Sn2Pb3Si3 in Cmm2, +0.5% biaxial strain in the (001) plane; DFT (PBEsol); theoretical band gap 0.00 eV